DFT results

1. InB3N4 [P-43m, #215]: r²SCAN average volume per atom 8.1 A^3/atom
2. InGaAsBi [P3m1, #156], same cell size and shape as InGaPBi: PET-OMAD-S (machine-learned potential) minimum optical phonon frequency ω_min at the Γ point (imaginary modes negative) 25.67 cm^-1